Computed values

DFT-r2SCAN predicts that NbLi2H6 (No. 189) has a mass that the first step gives off as H2 of 1.79 %.
DFT-r2SCAN predicts that NaMgH3 (Pm-3m) has a mass that the first step gives off as H2 of 4.01 %.
DFT-r2SCAN predicts that AlBeH5 (No. 4) has a mass that the first step gives off as H2 of 7.37 %.
DFT-r2SCAN gives Na2H5B (No. 8) a mass that the first step gives off as H2 of 3.53 %.